Calculated properties

Crystal  System  Method  Remark  ΔE$_{removal}$ at the most favorable site found, with any ligands drawn from the surface [eV]
initially bare Si(111), with adatoms and rest atoms (2×2), after adsorbing 1.3 H per nm²  removal of one surface atom as SiH(g), 1.53 nm² cell  HSE06//r2SCAN+rVV10  not checked against measurements; an upper bound  6.53